Computed values

ordered PtGe₀.₅Sn₀.₅ (Pmma) | r2SCAN+SOC (remark: doubtful: it includes the strain energy of another functional's geometry) | energy per atom referenced to the Pmmn atomic arrangement 50.57 meV atom⁻¹
Sc₂GeSe (Fmmm) | SevenNet-l3i5 (machine-learned potential) | energy per atom referenced to the Pmmn atomic arrangement -7.724 meV atom⁻¹